Computed values

When an O atom (bonded to 2 Si at 1.61 to 1.62 Å with an angle of 144°; 5.9 Å into the amorphous SiO2 from the interface) in a stack of o-phase Hf0.5Zr0.5O2(100) on an amorphous SiO2 layer is calculated with hybrid DFT (HSE06) (remark: one small model of the interface; the alloy is an ordered stand-in), the intrinsic-atomic-orbital (IAO) charge of O (ground state) is -0.92 e.
We ran ωB97X-D3(BJ) on gaseous ReS⁻ (quintet, anion of: rhenium monosulfide) and found that its zero-point energy is 0.030 eV and its harmonic wavenumber is 490 cm-1.
We ran DFT (r2SCAN) on an O atom (bonded to 2 In and 2 Ga; 3.72 Å from the defect) at interstitial H (charge -1; as H on metal; nearest metals In at 1.9 Å, In at 1.9 Å, Ga at 2.7 Å, Ga at 2.8 Å and Ga at 3.3 Å) in amorphous In-Ga-O with In:Ga = 1:2 (remark: such values missed their lab check; a learned potential made the glass; usually not the lowest form at this charge; the sign means little, as η is near 1) and found that its quadrupole coupling C_Q of ¹⁷O is -3.04 MHz and its field-gradient asymmetry η is 0.96.
We ran r²SCAN ΔSCF on r²SCAN+rVV10 geometries on a surface O atom (bonded to Ga, Zn and In, and to Hf of the adsorbate; 1.7 Å below the adsorbate-free surface's top heavy atom) beside intact adsorbed HfCl4 on clean surface of InGaZnO4 in the amorphous phase (surface coverage 0.86 nm⁻²) (remark: its lab check passed, but had no case like this; one small patch, and a learned potential made the glass) and found that its core-level O 1s binding energy (from the vacuum level of the adsorbate-free surface, calibrated to one measured line) is 536.49 eV, its core-level O 1s binding-energy shift (relative to the substrate's own line) is 0.45 eV, its initial-state part of the O 1s shift (relative to the substrate's own line) is 0.53 eV and its final-state (screening) part of the O 1s shift (relative to the substrate's own line) is -0.08 eV.